Computed values

We ran hybrid DFT (HSE06) on SrCuSeF (P4/nmm) (-1.5% biaxial strain parallel to (001)) and found that its photon energy at which the absorption coefficient reaches 10 μm⁻¹ is 3.559 eV, its R(589 nm) is 17.17 %, its refractive index at a wavelength of 589 nm is 2.415, its extinction coefficient at 589 nm is 0.000, its refractive index at a wavelength of 193 nm is 2.074 and its extinction coefficient at 193 nm is 1.239.
We ran PET-OMat-S (machine-learned potential) on InAuS (R-3m) and found that its K_0 is 28 GPa.